Task: estimate the GGA-PBEsol result for the (11-20) surface of ScAlN2 (R-3m) (7.6 Å film).
Answer: ionization potential 3.71 eV

Task: estimate the BLYP result for the (010) surface of NiSi (Pmmn) (4.9 Å film).
Answer: electronic density of states near the Fermi level (within about 0.2 eV) 0.525 states/eV per atom

Task: estimate the optB88-vdW result for a 2D form of Sn3HfS8.
Answer: ionization potential 6.97 eV

Task: estimate the GGA-PBEsol result for hexagonal InTiZrC (P-6m2, #187).
Answer: electronic density of states near the Fermi level (within about 0.4 eV) 0.359 states/eV per atom

Task: estimate the WC result for an orthorhombic NiPtGe2(100) slab (Pmn21, #31) (7.2 Å slab).
Answer: electronic density of states near the Fermi level (within about 0.2 eV) 0.470 states/eV per atom

Task: estimate the optB88-vdW result for a 2D form of monoclinic ordered WSe1.5S0.5 (Cm, #8) (layer number N = 1) (remark: doubtful).
Answer: CBM effective mass 0.48 m₀

Task: estimate the SevenNet-0 (machine-learned potential) result for tetragonal In2CuAu3 (P4mm, #99).
Answer: wavenumber of the lowest-lying optical phonon at the Brillouin zone centre (negative if imaginary) 33.67 1/cm

Q: What does GGA-PBE give for a 2D form of In6TeSe3S2?
A: The E_vac − E_CBM is 4.52 eV.

Q: What does GGA-PBE give for monoclinic SnGeS3Se (C2/m, #12) (remark: doubtful: the gap is so narrow that the bands may be inverted)?
A: The CBM effective mass is 0.57 m₀.

Q: What does DFT-LDA give for the (100) surface of CoCuSi2 (Pmn21) (12.0 Å film) (remark: doubtful: it includes the strain energy of another functional's geometry)?
A: The specific surface energy is 2.03 J m⁻².

Measurements on Nb2O5 (phase not stated) find an ionisation energy of 7.79 eV.
Task: estimate the GGA-PBEsol result for an orthorhombic Nb2O5(010) slab (Pmmn, #59) (12.9 Å slab).
Answer: ionization potential 5.82 eV

Q: What does r²SCAN give for the neutral O vacancy (VO) in a sheet of TiMgO3 (calculated in a cell of 30 atoms) (remark: doubtful)?
A: The ionization potential is 3.21 eV.

When SnS2 (P-3m1) is measured, the electron affinity is 4.16 eV (single crystal, 300 K, slight surface contamination, possible band bending, XPS and IPES).
Q: What does HSE give for a 2D form of 2H-SnS2 (P-3m1, #164) (layer number N = 1)?
A: The E_vac − E_CBM is 4.96 eV.

Q: What does r²SCAN give for monoclinic Cd4Mg2SeTe5 (Cm, #8) (remark: doubtful: it includes the strain energy of another functional's geometry)?
A: The mixing enthalpy with respect to Cm Cd6SeTe5 and Cm Mg6SeTe5 is 3.858 meV atom⁻¹.

Q: What does GGA-PBE give for rhombohedral GaInAl2O6 (R3, #146)?
A: The ΔHf is -2.28 eV atom⁻¹.

Task: estimate the MACE-MPA-0 (machine-learned potential) result for monoclinic Ti4ZrHfN6 (C2/m, #12).
Answer: ΔHf -1.74 eV atom⁻¹

Q: What does GGA-PBE give for SiCO4 (Cc)?
A: The CBM effective mass is 0.58 m₀.

Q: What does PBEsol+D3 give for the (001) surface of α-Sn (Fd-3m) (4.9 Å film, hydrogen-capped)?
A: The E_vac − E_CBM is 3.73 eV.

Q: What does GGA-PBEsol give for a monoclinic Nb2Ta2CN3(010) slab (C2/m, #12) (4.5 Å slab)?
A: The specific surface energy is 3.06 J m⁻².

Task: estimate the GGA-PBEsol result for cubic Ni6FeMn (Fm-3m, #225).
Answer: unit cell dimension a 7.000 Å

Q: What does PBE+D3(BJ) give for hexagonal WNbO4 (P-6m2, #187)?
A: The unit cell dimension a is 2.892 Å and the lattice constant c is 9.855 Å.

Task: estimate the r2SCAN+rVV10 result for an antifluorite SnMg2(111) slab (11.8 Å slab).
Answer: ionization potential 3.51 eV

Q: What does PBE+D3(BJ) give for hexagonal Ca2SbBr (P-6m2, #187) (remark: doubtful: it includes the strain energy of another functional's geometry)?
A: The ΔHf is -1.34 eV atom⁻¹.

Q: What does DFT-LDA give for rhombohedral ordered MgAl0.75In0.25 (R-3m, #166)?
A: The cell volume per atom is 19.6 A^3/atom.